Computed values

Calculations on InAl6P6As (R3m) (in the GaAl6P6As lattice) with revPBE0 yield a calculated band-gap energy of 2.46 eV.
Calculations on WS2 (P63/mmc) (in the WSe2 lattice) with HSE06 hybrid DFT yield a calculated lowest direct band-gap energy E_dir of 1.741 eV. Measurements on unstrained WS2 (P63/mmc) find a smallest direct gap of 2.0 eV (300 K, A exciton transition energy, exciton binding not added).
Calculations on GeS2 (I-42d) (uniaxially strained by +1.2% along [110]) with r2SCAN meta-GGA yield a cell length a of 5.699 Å, a length of lattice vector c of 8.961 Å, a ρ_calc of 3.121 g cm⁻³, a mean nearest-neighbour (NN) spacing of 2.227 Å, a d_min(Ge–first shell) of 2.227 Å and a longest Ge bond length in the first coordination shell of 2.228 Å. Measurements on unstrained GeS2 (II, I-42d) find a = 5.48, c = 9.14 Å. Measurements on unstrained GeS2 (orthorhombic, Fdd2) find a density of 2.94 g/cm³ (single crystal).
With SG4, we obtain for In2SnSTe2 (P3m1) an atomic volume of 26.8 Å³/atom.